First-principles data

[HSE06 ΔSCF on r2SCAN+rVV10 geometries] Si(100)-(2×1), with one OH and one H on each dimer, and every OH on the same side of the row, F atom (bonded to Hf; one of 4 alike) of intact adsorbed HfF4, coverage 0.85 per nm² (remark: its lab check passed, but had no case like this): EB(F 1s) (adsorbate-free surface E_vac = 0, calibrated to one experimental line) = 689.38 eV
[r2SCAN ΔSCF on r2SCAN+rVV10 geometries] hydroxylated α-Al2O3(0001), with 15.3 bridging OH per nm², F atom (in F3Sn; bonded to Sn; accepting an H bond from O; one of 3 alike) of reacted SnF4 (split into F3HOSn (with OH from the slab, on O) and F (on Al)), coverage 0.73 per nm² (remark: its lab check passed, but had no case like this; other products may be lower): EB(F 1s) (adsorbate-free surface E_vac = 0, calibrated to one experimental line) = 689.37 eV
[RPBE ΔSCF on r2SCAN+rVV10 geometries] Mo(110)-(2×1) with 0.5 ML of O in threefold hollow sites, F atom (bonded to Si; F-Si 1.61 Å) of intact adsorbed SiF4, 0.89 nm⁻² coverage (remark: its lab check passed, but had no case like this; partly dissociated, with a bond stretched by over 18%; at best metastable, as a reacted form is lower): binding energy Eb of the fluorine 1s level with respect to the Fermi energy after calibration to one experimental line = 685.44 eV
[PBEsol ΔSCF on r2SCAN+rVV10 geometries] bare monoclinic HfO2(001), F atom (in F5W; bonded to W, and to Hf of the surface; F-W 1.93 Å, F-surface Hf 2.39 Å) of reacted WF6 (split into F5OW (with O from the slab, on Hf) and F (on Hf)), coverage 0.95 per nm² (remark: its lab check passed, but had no case like this; the surface is metastable, as it has a lower form; other products may be lower): EB(F 1s) (adsorbate-free surface E_vac = 0, calibrated to one experimental line) = 692.31 eV
[r2SCAN ΔSCF on r2SCAN+rVV10 geometries] bare (0001) face of beta-Si3N4, F atom (bonded to Si of the surface) of reacted HF (split into F (on Si) and H (on N)), 0.67 nm⁻² coverage (remark: its lab check passed, but had no case like this; the surface is metastable, as it has a lower form; other products may be lower): EB(F 1s) (adsorbate-free surface E_vac = 0, calibrated to one experimental line) = 691.62 eV
[r2SCAN ΔSCF on r2SCAN+rVV10 geometries] α-cristobalite SiO2(101) surface with 4.9 single silanol groups per nm², F atom (bonded to Ti; accepting an H bond from O; one of 4 alike) of intact adsorbed TiF4, 0.61 nm⁻² coverage (remark: its lab check passed, but had no case like this): EB(F 1s) (adsorbate-free surface E_vac = 0, calibrated to one experimental line) = 690.93 eV
[PBEsol ΔSCF on r2SCAN+rVV10 geometries] clean RuAl(110) surface, F atom (bonded to B, and to Ru of the surface; one of 2 alike) of intact adsorbed BF3, 1.00 nm⁻² coverage (remark: its lab check passed, but had no case like this): binding energy Eb of the fluorine 1s level with respect to the Fermi energy after calibration to one experimental line = 685.78 eV
[r2SCAN ΔSCF on r2SCAN+rVV10 geometries] pristine Ru(0001), F atom (bonded to Ta; F-Ta 1.88 Å) of intact adsorbed TaF5, 0.99 nm⁻² coverage (remark: its lab check passed, but had no case like this; a charge-transfer final state, so the main line may lie higher): binding energy Eb of the fluorine 1s level with respect to the Fermi energy after calibration to one experimental line = 684.01 eV